DFT results

Formula	Space group	System	Theory	Result
Ca₆NiSb₂	P-62m	As_Sb, substituted fraction x = 1/12	SOGGA	density of electronic states g(E) within roughly 0.4 eV on either side of the Fermi level 0.605 states/eV per atom
Hf₂ZrMo₃N₆	P-62m	-	PBEsol	density of electronic states g(E) within roughly 0.4 eV on either side of the Fermi level 0.299 states/eV per atom
SrCa2Ir	Cmcm	neutral Ir vacancy, 24-atom cell	LDA	density of electronic states g(E) within roughly 0.4 eV on either side of the Fermi level 0.569 states/eV per atom
WMo₃S₂Te₆	Pm	V_Mo⁰ (site 1 of 3), simulation box of 24 atoms	rVV10	density of electronic states g(E) within roughly 0.4 eV on either side of the Fermi level 0.467 states/eV per atom
TiCu2	Fd-3m	Ta substituting for Ti, 1 in 8	PBEsol	density of electronic states g(E) within roughly 0.4 eV on either side of the Fermi level 1.104 states/eV per atom; electron spin polarization in an energy window around EF 30.84 %; maximum spin magnetic moment on a single atom 1.221 μB
LaPd₅P	P4/mmm	Ba_La, substituted fraction x = 1/4	HSE06	density of electronic states g(E) within roughly 0.4 eV on either side of the Fermi level 0.285 states/eV per atom
WInO₄	P2₁/c	-	r2SCAN	density of electronic states g(E) within roughly 0.4 eV on either side of the Fermi level 0.397 states/eV per atom
La8Sb5Te	I-4	-	r2SCAN+D3(BJ)	density of electronic states g(E) within roughly 0.4 eV on either side of the Fermi level 0.901 states/eV per atom
ZrGaAl₂	I4/mmm	Sn_Ga, substituted fraction x = 1/9	PBEsol	density of electronic states g(E) within roughly 0.4 eV on either side of the Fermi level 0.315 states/eV per atom
TiNbC	R3m	P_C (site 2 of 2), substituted fraction x = 1/8	mBEEF	density of electronic states g(E) within roughly 0.4 eV on either side of the Fermi level 0.616 states/eV per atom
ordered FeGa₀.₅Al₀.₅	Fm-3m	V_Al⁰, simulation box of 32 atoms	PBEsol	density of electronic states g(E) within roughly 0.4 eV on either side of the Fermi level 0.994 states/eV per atom; electron spin polarization in an energy window around EF -35.35 %; maximum spin magnetic moment on a single atom 1.708 μB
In₃Se₄	R-3m	Na_In (6-fold site), substituted fraction x = 1/12	HSEsol	density of electronic states g(E) within roughly 0.4 eV on either side of the Fermi level 0.089 states/eV per atom